Simulation summary

[r²SCAN+rVV10] Na₂MgUSe₄ (space group P2/m): shortest Mg–Se bond length = 2.78 Å, shortest U–Se bond length = 2.79 Å, shortest Na–Se bond length = 2.96 Å
[r²SCAN] La₅Cu₂ (space group C2/c): calculated VBM–CBM gap = 0.00 eV
[r²SCAN+rVV10] Y₄BeI₅ (space group C2/m): ρλ figure of merit along the worst transport axis = 164 ×10⁻¹⁶ Ω m²
[r²SCAN] MgNiIn₃ (space group P2₁/m): hyperbolic bandwidth = 0.00 eV, absorptive part ε2 of the interband dielectric function averaged from 800 to 2500 nm = 53
[r²SCAN] Sc₂MnZn₃ (space group P6₃/mmc): μ_0M_s = 0.33 T, spin polarization at EF = -20 %
[r²SCAN] Sr₂Cu₃AgGa₄ (space group P4̄m2): R at λ = 450 nm = 66 %, R at λ = 550 nm = 73 %, R at λ = 633 nm = 77 %, R at λ = 650 nm = 77 %
[r²SCAN] Fe3Rh (space group Immm): ε2 at 3 eV excluding the intraband (Drude) term = 18, ε2 at 5 eV excluding the intraband (Drude) term = 6.7
[HSE06] PrMoO₄ (space group C2/c) (remark: 4f moments left out): max abs(m) in Mo atomic spheres = 0.47 Bohr magnetons
[r²SCAN] Cu₂TiIn (space group P6₃/mmc): L* (CIELAB colour) = 76, a* coordinate in CIELAB color space = -3, CIELAB b* (+ yellow, − blue) = 5, C* (CIELAB color) = 6
[r²SCAN+rVV10 shifted to the HSE06 gap] K₄CoP₂S₈ (space group P1̄): refractive index at 589 nm for light polarized at 38° to a = 1.95, refractive index at 589 nm at 45° to the c axis = 1.98, n (λ = 589 nm, E along another direction 45° from c) = 2.14
[r²SCAN] Dy₂Pd₂In (space group P4/mbm): elastic tensor component C11 = 134 GPa, elastic tensor component C12 = 76.8 GPa, elastic tensor component C13 = 75.9 GPa, elastic tensor component C33 = 126 GPa, elastic tensor component C44 = 45.5 GPa, elastic tensor component C66 = 41.8 GPa
[r²SCAN] NaInO2 (space group R-3m): energy separation ΔE to the next valence band = 0.00 eV
[r²SCAN] half-Heusler ScPdSb: B/G = 2.15, longitudinal wave speed cL = 4.98 km s⁻¹, shear sound velocity = 2.67 km s⁻¹, Debye sound velocity vD = 2.98 km s⁻¹, Debye temperature TD = 320 K, minimum lattice thermal conductivity = 0.75 W/m-K
[r²SCAN] HfNbSi2As2 (space group P4mm): DOS at the Fermi level (SOC included) = 0.25 per eV per atom
[r²SCAN+rVV10] Te₃Se (space group Cmmm): free-carrier plasma energy without interband screening = 10.24 eV, minimum principal-axis bare plasma energy ħω_p,min = 10.05 eV, lowest plasmon frequency = 5.75 eV, plasmonic quality factor −ε1/ε2 at 633 nm = 8.4, percentage of solar radiation absorbed by an opaque slab = 4 %, visible light transmission (VLT) through a 10 nm film = 26 %
[r²SCAN] Cu₂SnF₈ (space group C2/m): modulus of rigidity (G) = 21.9 GPa, modulus of elasticity = 58.6 GPa, Poisson ratio = 0.33, density ρ = 4.83 g/cc, bulk modulus B = 53.4 GPa, Ranganathan–Ostoja-Starzewski anisotropy index = 2.6